First-principles data

Q: What does r2SCAN ΔSCF on r2SCAN+rVV10 geometries give for a Cl atom (in Cl4Ta; bonded to Ta) of reacted TaCl5 (split into Cl4Ta (on Ir and O) and Cl (on Ir)) on Ir(111), with a quarter layer of O in fcc hollows (2×2) (coverage 0.98 per nm²) (remark: not checked against measurements; other products may be lower)?
A: The Cl 2p3/2 binding energy shift relative to the average over inequivalent Cl atoms bonded to Ta in gas-phase TaCl5, with the adsorbate-free surface's work function added is -2.35 eV, the initial-state part of the Cl 2p3/2 shift (relative to Cl bonded to Ta in gaseous TaCl5, the mean over its unlike such atoms, after adding the adsorbate-free surface's work function) is -0.53 eV and the final-state (screening) part of the Cl 2p3/2 shift (relative to Cl bonded to Ta in gaseous TaCl5, the mean over its unlike such atoms, after adding the adsorbate-free surface's work function) is -1.82 eV.

Task: estimate the PBEsol ΔSCF on r2SCAN+rVV10 geometries result for a Cl atom (in Cl3MoO; bonded to Mo, and to 2 Co of the surface) of the adsorbed product of the step MoOCl4 → MoOCl3* + Cl* on bare Co(0001) (coverage 1.19 per nm²) (remark: not checked against measurements; the product may have lower forms).
Answer: Cl 2p3/2 CLS vs. Mo-bonded Cl in gas-phase MoOCl4 (WF of the adsorbate-free surface added) -2.06 eV